First-principles data

HSE06 gives an In vacancy near the In-terminated InP(001)/Al₂O₃ interface (InP side of interface 1 (upper cation-terminated (001) face, against Al₂O₃), 1.2 Å deep, coordinated by 2 O + 2 P) (remark: one site in one model; one charge is only metastable; this method missed its lab check) a vertical level above valence band of InP (charge -2 to -3) of 2.02 eV, a relaxation energy after the vertical transition (charge -2 to -3) of 0.40 eV, a vertical level above valence band of InP (charge -3 to -2) of 1.17 eV, a relaxation energy after the vertical transition (charge -3 to -2) of 0.45 eV and a mass-weighted displacement ΔQ between the charge states (-2/-3) of 5.1 amu^½ Å. HSE06 gives interstitial H near the interface of HfO2 on In-terminated InP(001) (0.5 Å into the amorphous HfO2 from interface 2, the lower cation-terminated (001) face of InP against HfO2, bonded to 1 H at charge +1, bonded to 1 Hf + 1 In at charge -1) (remark: one site in one model; one charge is only metastable; the defect moves or rebonds away from this site; a charge may be bound only by the small cell; this method missed its lab check) a vertical level above valence band of InP (charge 0 to +1) of 1.40 eV, a relaxation energy after the vertical transition (charge 0 to +1) of 0.47 eV and a mass-weighted displacement ΔQ between the charge states (+1/0) of 5.1 amu^½ Å.